Calculated properties

[GGA-PBEsol] Hf₄Nb₄Mo (I4/mmm), ε_[100] = +1.2%, uniaxial: mean atomic volume = 18.9 Å^3/atom